First-principles data

SrIF (space group P4/nmm) / HSE06 with spin-orbit coupling / HSE06+SOC band gap: 5.12 eV / HSE06 spin-splitting energy ΔE at the VBM: 0.000 meV / HSE06 Rashba coefficient αR at the VBM: 0.00 eV Å / CBM spin splitting (HSE06): 0.000 meV / Rashba spin-orbit coupling parameter at the bottom of the conduction band in HSE06: 0.00 eV Å / valley splitting at the valence band maximum (HSE06): 0.000 meV
cubic Ba₂OsH₆ (space group Fm3̄m) / HSE06 with spin-orbit coupling / HSE06+SOC band gap: 2.82 eV / spin-orbit split-off energy ΔSO (HSE06): 0.493 eV / HSE06 spin-splitting energy ΔE at the VBM: 0.000 meV / HSE06 Rashba coefficient αR at the VBM: 0.00 eV Å / CBM spin splitting (HSE06): 0.000 meV / Rashba spin-orbit coupling parameter at the bottom of the conduction band in HSE06: 0.00 eV Å